First-principles data

At the DFT (r2SCAN) level, Pd7Hf (space group I4/mmm, no. 139) shows a formation energy of -0.49 eV/atom.
According to DFT (r2SCAN), SrSb2B4O12 (space group C2/c, no. 15) has a formation energy of -2.33 eV/atom.
According to DFT (r2SCAN), PtCu5Al2 (space group Pbam) has a formation energy of -0.34 eV/atom.
According to DFT (r2SCAN), Zr4NiC3 (space group P63/mmc) has a formation energy of -0.79 eV/atom.
At the DFT (r2SCAN) level, Pd6CrTe2 (space group I4mm, no. 107) shows a formation energy of -0.27 eV/atom.
According to DFT (r2SCAN), Al3NiNb2 (space group P63/mmc, no. 194) has a formation energy of -0.58 eV/atom.
According to DFT (r2SCAN), NpOF (space group Pmmn, no. 59) has a formation energy of -3.83 eV/atom.
According to DFT (r2SCAN), Tl2SnF4 (space group P21/m) has a formation energy of -2.09 eV/atom.